Simulation summary

r2SCAN+rVV10 predicts that CuSe4SrTh [P2_1/m] has a calculated electronic band gap of 0.00 eV.
r²SCAN predicts that MnPt5Zn6 [Cmmm] has a net magnetic moment μ of 0.00 μB per atom.